Formula; Space group; Case; Theory; Calculated minimum direct energy gap [eV]
Al2In3P2Sb3; R3m; lattice parameters set to In3Ga2P2Sb3 values; HSE06; 0.291